With r²SCAN, we obtain for BaAu₃GaS₄ [P4/nmm] a volume per atom of 26.1 A^3/atom.
Calculations on GdAlO2 [Pmn21] with r²SCAN yield a volume per atom of 12.7 A^3/atom.
Calculations on MnFeRuO₆ [P312] with r2SCAN+U yield a resultant moment per magnetic site with spin orientations relaxed of 0.33 μ_B.
Calculations on Nb₂PdSn₂ [Pma2] with r²SCAN yield a crystal density of 9.00 g/cm³, an energy above the convex hull of competing phases of 54 meV per atom, an atomization energy per atom of 4.97 eV/atom and a DOS at E_F of 0.64 per eV per atom.
With r²SCAN, we obtain for YZn₂MoO₆ [P2₁/c] a crystal density of 5.15 g/cm³, an energy above the convex hull of competing phases of 169 meV per atom and an atomization energy per atom of 5.23 eV/atom.
Calculations on PaAs [Fm-3m] with r2SCAN+rVV10 yield a G-modulus of 64 GPa and a Young's modulus (Y) of 165 GPa.
Calculations on LiCuMnSe₂ [P3m1] with r²SCAN yield an enthalpy of formation of -0.83 eV/atom.
With derived from diffusion Monte Carlo on cohesion (with LDA's fixed nodes) and from the RPA on formation and cohesion (on r2SCAN's orbitals), we obtain for SrAlC2 [R-3m] a cohesive-energy deficit in the random-phase approximation (RPA) of 0.31 eV/atom.
Calculations on ZrN(202̄1) [P6₃/mmc] with GGA-PBEsol yield a work function φ of 3.78 eV. As measured, ZrN (Fm-3m) has a work function of 3.9 eV.
Calculations on AlGeAsO₄ [P1̄] (spin polarisation off) with r2SCAN+rVV10 yield a crystal density of 4.63 g/cm³, an atomization energy per atom of 5.16 eV/atom and a DOS at E_F of 0.011 per eV per atom.
With r2SCAN+U, we obtain for CsFeO₂ [P2₁2₁2₁] a B_0 of 50 GPa.
Calculations on RuSbO4 [I41md] with r²SCAN yield a volume per atom of 11.3 A^3/atom.